Computed values

Calculations on NaLi$_2$AcP$_2$ in P$\bar{3}$m1, No. 164 with WC yield a harmonic mean of the directional hole effective masses of 0.443 mₑ.
Calculations on AgNi$_3$Al$_4$ in P4/mmm, No. 123 with r²SCAN+rVV10 yield a formation energy of -0.5 eV per atom.
Calculations on CrPt$_2$Cu in P4/mmm, No. 123 with r²SCAN yield a magnetization M of 0.0 Bohr magnetons per atom.
With MACE-MPA-0 (machine-learned potential), we obtain for BaVO$_3$ in Pm$\bar{3}$m, No. 221 a volume per atom of 13 Å³ per atom.